According to DD-PBE0 on HSE06 geometries, the Mn$_\text{Ga}$ defect in zinc-blende GaAs (charge 0, spin 2, about C3v symmetry, nucleus: As with 3 Ga at 2.43 to 2.44 Å and 1 Mn at 2.52 Å, 2.52 Å from the atom with the most spin) (remark: rough, as it's sensitive to the k-mesh; the isotropic part lacks core polarization) has a Fermi contact hyperfine constant of ⁷⁵As of 3.89 MHz and an axial component T of the As-75 hyperfine tensor (A∥ = a$_{iso}$ + 2T) of -11.0 MHz.